First-principles data

ordered Hf0.5Zr1.5AlC in P3m1 / PET-OMat-S (machine-learned potential) / shear modulus (Hill average) 86.33 GPa / Young's modulus (Hill average) 209.7 GPa / elastic constant C11 242.8 GPa / elastic constant C12 69.38 GPa / elastic constant C13 59.80 GPa / elastic constant C33 237.5 GPa
NaYSe2 in R-3m / GGA-PBEsol / elastic constant C13 22.87 GPa / elastic constant C33 58.26 GPa / elastic constant C44 23.65 GPa / Poisson's ratio (Hill average) 0.236 / longitudinal speed of sound in a polycrystal 4.141 km/s / transverse speed of sound in a polycrystal 2.434 km/s